First-principles data

According to r²SCAN, an O atom (bonded to 2 In, 1 Ga and 1 Zn; to 1 In, 1 Ga and 1 Zn without the defect; 3.42 Å from the defect) at an O vacancy with one H 3.9 Å away (charge -1; as H on metal; the missing O was bonded to 1 In, 2 Ga and 1 Zn; the metals nearest to the vacant site are Zn at 1.5 Å, Ga at 1.8 Å, Ga at 2.1 Å, Zn at 2.6 Å and In at 3.6 Å) in amorphous In-Ga-Zn-O (In:Ga:Zn = 2:3:1) (remark: such values missed their lab check; a learned potential made the glass; metals trap two of the electrons, and in HSE06 such forms are almost never as stable as charge +1) has a ¹⁷O quadrupolar coupling constant C_Q of 3.48 MHz and a quadrupolar asymmetry of 0.35.

According to GGA-PBEsol, perovskite SrTiO3 with 1 Bi and 1 Na both substituting for Sr per 8 formula units (lowest arrangement found, stress-free, space group P1, pseudocubic axes a ≤ b ≤ c) (remark: not checked against measurements; functionals give different space groups; omits the quantum motion that keeps real SrTiO3 non-polar; includes local shifts around the defects) has a polar displacement parallel to a averaged over titanium sites of 0.063 Å, an average Ti polar off-centering along b of 0.061 Å and an average polar displacement of Ti along c of 0.116 Å.

According to RPBE on rescaled PBEsol geometries, the solute Co on the (100) surface of Cu (space group Fm-3m) (unreconstructed, with the step along [011], on the vicinal (9 -1 1) surface with terraces 11.4 Å wide, one Co per 7.6 Å of step) (remark: the same calculation in r2SCAN+rVV10 missed its lab check) has a step binding energy (most stable step site vs. most stable terrace site, positive if the step is favored) of 0.09 eV, a change in step line energy upon Co segregation from the terrace to the step edge of -11 meV/Å, a log10 of the step-to-terrace site occupancy ratio (most stable site of each, dilute Boltzmann estimate at 25 °C) of 1.5, a log10 of the step-to-terrace site occupancy ratio (most stable site of each, dilute Boltzmann estimate at 200 °C) of 1.0 and a log10 of the step-to-terrace site occupancy ratio (most stable site of each, dilute Boltzmann estimate at 400 °C) of 0.7.

At the TASK level, H interstitial near SiO2/Si(001) with 1.5% biaxial compression (1.4 Å into the amorphous SiO2 from interface 1, bonded to 1 Si at charge +1, bonded to 1 O at charge -1) (remark: one site in one model; shallow levels aren't counted) shows a most stable charge state over the full Si bandgap of 1 e.

According to r2SCAN on HSE06 geometries, Sc on Si's site next to a vacancy of C in 4H-SiC (space group P63mc) (4H polytype, charge 0, spin 1/2, on the hexagonal site of C and the quasi-cubic site of Si, about Cs symmetry, nucleus: Sc with 4 C at 2.13 to 2.91 Å, part of the defect, 2.84 Å from the atom with the most spin) has a net unpaired spin inside the atomic Voronoi polyhedron of 0.154 electrons.

According to PBEsol ΔSCF on HSE06 geometries, an O atom (bonded to 1 H at 0.96 Å, 1 Zn at 2.20 Å and 1 In at 2.21 Å; bonded to the added H; 4.7 Å into the amorphous InGaZnO4 from the interface) at a Ga vacancy with added 2 H (charge -1; 2.3 Å into the amorphous InGaZnO4 from the interface) in a stack of amorphous Al2O3 on amorphous InGaZnO4 (remark: atoms' shifts narrowly missed their lab check; one small model of the interface; includes a wider rearrangement of the stack; an unsure alignment; the passivant doesn't stay bonded at the defect) has a ΔEB(O 1s) referenced to the average line position inside the a-InGaZnO4 layer without the defect of 1.16 eV, an initial-state component of the O 1s binding-energy shift, referenced to the average peak position inside the pristine a-InGaZnO4 of 0.42 eV and a final-state contribution to the O 1s core-level shift relative to the mean line inside defect-free amorphous InGaZnO4 of 0.74 eV.

At the harmonic transition-state theory on optB88-vdW//rev-vdW-DF2 level, the reaction Ti(N(CH3)2)2Cl* → Ti(N(CH3)2)Cl* + N(CH3)2* on N/Ti-terminated TiN(100) (remark: the same calculation in rev-vdW-DF2 missed its lab check on barriers) shows a log10 k_fwd (s⁻¹) at 200 °C of -2.6, a log10 k_fwd (s⁻¹) at 300 °C of 0.2, a log10 k_fwd (s⁻¹) at 400 °C of 2.1 and a log10(k_rev/s⁻¹) at 300 °C, per site at unit coverages of 6.0.

At the r2SCAN+rVV10 level, the band of the rock of NH2 bonded to Si (mixed with the antisymmetric Si-N stretch of NH bonded to two Si; 3 modes per cell) at the reacting site before the step N-H* + Hf(OMe)4 → N-Hf(OMe)3* + MeOH on (0001)-oriented β-Si3N4 with 6.0 NH2 and 6.0 NH surface species per nm² (1.5 nm² cell) (remark: such values missed their lab check in r2SCAN+rVV10; less sure, as it couples to atoms that were held) shows an ω_harm (lowest mode of the band) of 871 cm-1, an upper end of the band's harmonic frequency range of 899 cm-1, a band position in the harmonic approximation with the electric vector perpendicular to the surface of 895 cm-1 and an IR frequency in the harmonic approximation, with the E-field along the surface of 890 cm-1.

At the r2SCAN ΔSCF on r2SCAN+rVV10 geometries level, a surface Ti atom (bonded to 5 O, and to F of the adsorbate; 0.6 Å below the adsorbate-free surface's top heavy atom) beside reacted ClF3 (split into ClF2 (on O) and F (on Ti)) on clean anatase TiO2(101) surface (coverage 0.86 per nm²) (remark: its lab check passed, but had no case like this; other products may be lower; less sure, as electrons probably drifted into a level that the hole pulls down; less sure for a transition metal in a compound) shows an EB(Ti 2p3/2) − EB(substrate Ti 2p3/2) of 0.33 eV and a final-state contribution to the Ti 2p3/2 core-level shift relative to the substrate peak of 0.16 eV.

According to HSE, the In_Ga–O_i pair in beta-Ga2O3 (charge -1, spin 1/2, on the Ga site with 6 O at a mean 2.00 Å, about C1 symmetry, nucleus: Ga with 5 O at 1.85 to 2.10 Å, 2.1 Å from the atom with the most spin, mean of 2 alike) (remark: this charge is never the stable one) has an e²qQ/h for ⁶⁹Ga of -23.4 MHz, a η_EFG of 0.70, a net unpaired spin inside the atomic Voronoi polyhedron of -0.009 electrons, a s-orbital spin population in the atom's PAW sphere of -0.004 electrons and a Np↑ − Np↓ in the atom's PAW sphere of -0.006 electrons.

At the binary-encounter-Bethe (BEB) theory on G0W0 levels//ωB97X-D3(BJ) level, gaseous VO(OMe)3 (name: trimethoxooxovanadium) (remark: not checked against measurements) shows a total electron impact ionisation cross-section at 100 eV of 19.5 Å², a total electron impact ionisation cross-section at 200 eV of 16.3 Å², a total electron impact ionisation cross-section at 500 eV of 10.0 Å² and a total electron impact ionisation cross-section at 1000 eV of 6.18 Å².

At the r²SCAN level, ZnS (space group No. 216) (in tension along [110], other stresses relaxed) shows a strain perpendicular to both the pulling direction and [001] at 1% axial extension of 0.0 %, a strain perpendicular to both the pulling direction and [001] at 2.5% axial extension of 0.1 %, a strain perpendicular to both the pulling direction and [001] at 5% axial extension of 0.2 %, a strain perpendicular to both the pulling direction and [001] at 7.5% axial extension of 0.4 %, a strain perpendicular to both the pulling direction and [001] at 10% axial extension of 0.6 % and a strain perpendicular to both the pulling direction and [001] at 12.5% axial extension of 0.8 %.